DFT results

GdPt5Al2 in I4/mmm
functional: HSE06
elastic constant C13: 141.6 GPa
elastic constant C33: 262.5 GPa
elastic constant C44: 86.62 GPa
largest spin moment on one atom: 7.055 μB
Poisson's ratio (Hill average): 0.324
longitudinal speed of sound in a polycrystal: 4.275 km/s

Mo2B3 in Imm2
functional: MS2
density of states within about 0.2 eV of the Fermi level: 0.326 states/eV per atom

MoGeAs in P3212
functional: MACE-MPA-0 (machine-learned potential)
formation energy: 0.0 eV/atom

monoclinic PbSn5Te6 in No. 12
functional: HSE06
computed smallest direct gap: 0.384 eV